Calculated properties

AMSET without the carriers' screening of phonons (r2SCAN's bands fitted to HSE06's, with spin-orbit coupling) gives Lu2SeS2 (Immm) a mobility of holes at 600 K by AMSET of 9 cm²/(V s), a peak power factor with holes at 600 K by AMSET of 6.9 μW/(cm K²), a Seebeck coefficient with 10¹⁹ holes per cm³ at 600 K by AMSET of 401 μV/K, a peak figure of merit with holes at 600 K for an assumed lattice of 0.33, a mobility of holes at 600 K by AMSET along the second-best axis of 10 cm²/(V s) and a rate at which polar phonons scatter holes in the pure crystal at 600 K of 284.7 per ps.

r2SCAN predicts that A15 Mo₃Sn has a share of the positive part of the expansion at 300 K that modes with a negative Grüneisen parameter cancel, by r2SCAN of 0.00 %, a mean linear thermal expansion at 300 K in the full quasi-harmonic approximation by r2SCAN of 6.9 10⁻⁶/K and a thermal pressure coefficient with every mode excited by r2SCAN of 4.72 MPa/K.

r2SCAN gives tetragonal VRu₄Ga₃ (I4/mmm) a phonon-limited resistivity at 300 K along the best direction of 17.87 μΩ cm.

revTPSS predicts that tetragonal Sc₄CoNi₂ (I4/mmm) has an energy of formation of -0.3 eV per atom.